We ran r2SCAN+rVV10 on NaPdPS4 in I4/mcm and found that its E$_{form}$ is -0.7 eV atom⁻¹. When Cu$_2$Te$_4$W in I$\bar{4}$2m is calculated with r2SCAN+rVV10, the E$_{form}$ is -0.1 eV atom⁻¹. When Ce3VO6 in R-3 is calculated with r2SCAN meta-GGA, the E$_{form}$ is -3.4 eV atom⁻¹. When SrCuScS3 in Cmcm is calculated with r2SCAN meta-GGA, the E$_{form}$ is -1.9 eV atom⁻¹. We ran HSE06 hybrid DFT on zinc-blende magnesium telluride and found that its E$_{form}$ is -1.0 eV atom⁻¹. In experiments on MgTe (phase not stated), the formation enthalpy is -50 kcal/mol, or -1.08 eV/atom (298 K). We ran r2SCAN meta-GGA on CuHg2InS4 in Pmn21 and found that its E$_{form}$ is -0.4 eV atom⁻¹. We ran optB86b-vdW on Mg$_2$PdSr in Cmcm and found that its E$_{form}$ is -0.5 eV atom⁻¹. We ran r2SCAN meta-GGA on CdCu$_2$Tb$_2$ in Cmmm and found that its E$_{form}$ is -0.3 eV atom⁻¹. We ran r2SCANh on alpha-RbN3 in I4/mcm and found that its E$_{form}$ is -0.2 eV atom⁻¹. As measured, it has a formation enthalpy of -0.29 kJ/mol, or -0.000751 eV/atom. We ran r2SCAN meta-GGA on Ni$_5$TaZn$_2$ in I4/mmm and found that its E$_{form}$ is -0.3 eV atom⁻¹. We ran r2SCAN+rVV10 on ordered In$_{1.5}$Ga$_{0.5}$O$_3$ in R$\bar{3}$ and found that its E$_{form}$ is -2.0 eV atom⁻¹. When BaGe$_6$N$_8$ in Imm2 is calculated with r2SCAN meta-GGA, the E$_{form}$ is -0.4 eV atom⁻¹. We ran r2SCANh on BeCdGe2P4 in I-4 and found that its E$_{form}$ is -0.2 eV atom⁻¹. We ran r2SCAN meta-GGA on AsInPd$_2$ in P2$_1$/c and found that its E$_{form}$ is -0.5 eV atom⁻¹. We ran r2SCAN meta-GGA on LaN$_5$Zr$_4$ in I4/m and found that its E$_{form}$ is -1.7 eV atom⁻¹. We ran r2SCAN meta-GGA on chalcopyrite zinc silicon diarsenide and found that its E$_{form}$ is -0.3 eV atom⁻¹. When it is measured, the formation enthalpy is -92.9 kJ/mol.